{"formula": "LaY2Ga6", "sg": "P-31m", "case": "neutral Ga vacancy, 27-atom cell", "xc": "GGA-PBEsol", "density of electronic states g(E) within roughly 0.4 eV on either side of the Fermi level [states/eV per atom]": 0.579}
{"formula": "orthorhombic Au2BaP4", "sg": "Fddd", "case": "lead substitutional on phosphorus (Pb_P), 1 in every 16 substituted", "xc": "r²SCAN", "substitutional energy [eV]": 1.43}
{"formula": "PdNiGa", "sg": "P4/nmm", "xc": "AM05", "density of electronic states g(E) within roughly 0.4 eV on either side of the Fermi level [states/eV per atom]": 0.681}
{"formula": "trigonal NiMn2Sr3O9", "sg": "P-3m1", "xc": "r²SCAN", "formation energy [eV per atom]": -2.30}
{"formula": "orthorhombic Al2CuAg2", "sg": "Imm2", "xc": "PET-OMat-S (machine-learned potential)", "remark": "doubtful: it relaxed to a cell whose proportions differ from the given one's by over 8%", "shear modulus (VRH average) [GPa]": 33.29, "modulus of elasticity (Hill average) [GPa]": 89.40, "ν_VRH": 0.343, "vL (polycrystal) [km s⁻¹]": 4.452, "transverse acoustic velocity vT in polycrystalline form [km s⁻¹]": 2.178, "ΘD (elastic) [K]": 290.4}
{"formula": "rhombohedral Y8BTe4Se3", "sg": "R-3m", "case": "iodine substitutional on tellurium (I_Te) (site 1 of 2), 1 in every 8 substituted", "xc": "HSE06", "substitutional energy [eV]": 0.75}
{"formula": "hexagonal InHf4GeN2", "sg": "P-6m2", "case": "neutral vacancy on the indium sublattice (V_In), 32-atom supercell, elemental reference states", "xc": "vdW-DF3-opt2", "remark": "doubtful: it includes the strain energy of another functional's geometry", "E_form [eV]": 2.43}
{"formula": "CoCu6Al", "sg": "R-3m", "case": "(11-20) surface, 4.0 Å film", "xc": "GGA-PBEsol", "⟨dNN⟩ [Å]": 2.425, "z_max − z_min of the slab's atomic positions [Å]": 2.298, "minimum interatomic distance [Å]": 2.368}
{"formula": "orthorhombic Nb5Ta7", "sg": "Cmmm", "case": "molybdenum substitutional on niobium (Mo_Nb) (site 3 of 3), 1 in every 10 substituted", "xc": "SG4", "remark": "doubtful: it includes the strain energy of another functional's geometry", "substitutional energy [eV]": -0.25}
{"formula": "hexagonal AlSr", "sg": "P63/mmc", "xc": "HSE06", "density of electronic states g(E) within roughly 0.2 eV on either side of the Fermi level [states/eV per atom]": 0.421}
{"formula": "tetragonal NbTaTi10Sb4", "sg": "I-42m", "xc": "r²SCAN", "mean atomic volume [Å^3/atom]": 17.8}
{"formula": "trigonal RhLiRb2Br6", "sg": "P-3m1", "xc": "HSE06", "mean atomic volume [Å^3/atom]": 31.4}